* ordered Zr0.5Ti0.5Si0.5Ge0.5 (space group Pmmm): PET-OMAD-S (machine-learned potential) lowest optical-branch frequency at the BZ center (negative for an imaginary mode) 79.40 cm-1